Computed values

According to r²SCAN, the L12 VIr$_3$(111) surface (4.4 Å thick film) has a surface energy σ of 2.62 J/m².
At the PET-OMat-S (machine-learned potential) level, the (11-20) surface of wurtzite ZnSe (P63mc) (4.0 Å film) shows a surface energy σ of 0.22 J/m². In experiments on ZnSe (F-43m), the surface energy is 0.6 J/m² ((110) face, fracture energy, fracture experiments).
According to GGA-PBE, the hcp Ni(11$\bar{2}$0) surface (3.7 Å thick film) has a surface energy σ of 2.17 J/m². As measured, Ni (Fm-3m) has a mean surface energy of 1.81 J/m² (solid-vapor, at the melting point).
At the MEAM (force field) level, the TiN(110) surface (8.9 Å thick film) shows a surface energy σ of 2.62 J/m².
At the PW91 level, the Li$_4$NiPdAs$_4$(100) surface (C2/m, monoclinic) (12.6 Å thick film) (remark: doubtful: it includes the strain energy of another functional's geometry) shows a surface energy σ of 0.28 J/m².
According to PET-OMat-S (machine-learned potential), the Ta$_2$NbWMo$_2$(010) surface (Cmm2, orthorhombic) (6.9 Å thick film) has a surface energy σ of 2.56 J/m².
At the MACE-MPA-0 (machine-learned potential) level, the InCu$_3$O$_2$(100) surface (P2, monoclinic) (13.7 Å thick film) shows a surface energy σ of 0.43 J/m².
At the GGA-PBEsol level, the (010) facet of rammelsbergite (NiAs$_2$) (Pnnm, orthorhombic) (5.8 Å thick film) shows a surface energy σ of 1.23 J/m².
According to GGA-PBEsol, the (001) surface of MgHf2O5 (Cmcm) (5.2 Å film) has a surface energy σ of 1.90 J/m².
According to MACE-MPA-0 (machine-learned potential), the (110) facet of orthorhombic tridymite (SiO$_2$) (C222$_1$, orthorhombic) (13.1 Å thick film) has a surface energy σ of 1.69 J/m². Experiment gives SiO2 (amorphous) a mean surface energy of 0.259 J/m² (296 K, surface in air, HF solution calorimetry).
According to r²SCAN, the (010) surface of K2Au2GeSe4 (Fddd) (14.0 Å film) (remark: doubtful: it includes the strain energy of another functional's geometry) has a surface energy σ of 0.20 J/m².
According to PBEsol+U, the Cs$_2$AuCuO$_2$(010) surface (C2/m, monoclinic) (11.6 Å thick film) (remark: doubtful: it includes the strain energy of another functional's geometry) has a surface energy σ of 0.29 J/m².
According to PET-OMAD-S (machine-learned potential), the Rb$_2$NiF$_6$(110) surface (Fm$\bar{3}$m, cubic) (11.9 Å thick film) has a surface energy σ of 0.17 J/m².
According to EAM (force field), the Au$_3$Ag(010) surface (C2/m, monoclinic) (8.6 Å thick film) has a surface energy σ of 1.14 J/m².
According to r2SCAN+rVV10, the AlN(001) surface (Fm$\bar{3}$m, cubic) (6.1 Å thick film) has a surface energy σ of 1.80 J/m².
At the MACE-MPA-0 (machine-learned potential) level, the MgZn$_3$O$_4$(010) surface (Cm, monoclinic) (8.2 Å thick film) shows a surface energy σ of 1.04 J/m².